Calculated properties

crystal & symmetry & system & theory & remark & result \\
\hline
niobium (Nb) & No. 229 & substitutional Ga solute on the Nb site at a coherent (112) twin boundary, after in-plane rigid-body translation from the ideal configuration & PBEsol on r2SCAN geometries & not checked against measurements; the reference site may not be converged & segregation energy (on the site nearest the fault plane, negative if bound) -0.099 eV \\
aluminum nitride (AlN) & No. 186 & (0001) intrinsic stacking fault of type I1 with an He interstitial, q = 0 & HSE06 on r2SCAN geometries & not checked against measurements & segregation energy (on the lowest site in the fault, negative if bound) 0.322 eV; segregation energy (on the lowest site near the fault, negative if bound) -0.005 eV \\
GaP & F-43m & Mg on Ga's site at the intrinsic stacking fault on (111), charge -1 & PBEsol on rescaled r2SCAN geometries (VASP) & not checked against measurements; uncertain by about 0.005 eV from the potential step across the fault & segregation energy (on the site nearest the fault plane, negative if bound, from the side of the polar fault on which the guest's energy is lower) -0.045 eV \\
copper (Cu) & No. 225 & substitutional Mn solute on the Cu site at a coherent (111) twin boundary & PBEsol on r2SCAN geometries & not checked against measurements & segregation energy (on the site nearest the fault plane, negative if bound) 0.013 eV; segregation energy (on the lowest site near the fault, negative if bound) -0.005 eV \\